Formula & Case & Functional & Minimum nonbonded As(ads)···S(surf) distance [Å] & Largest change in As-H bond length on adsorption [Å] \\
\hline
AsH$_3$(ads) on freestanding ML-MoS$_2$ & non-dissociative adsorption, θ = 0.72 nm⁻² & r2SCAN+rVV10 & 3.50 & 0.003 \\